DFT results

| Formula | Case | Functional | Shortest bond from adsorbate Sb to surface Cu [Å] |
|---|---|---|---|
| SbEt3 adsorbed on bare Cu(111) | coverage 0.67 per nm², intact | r2SCAN+rVV10 | 2.73 |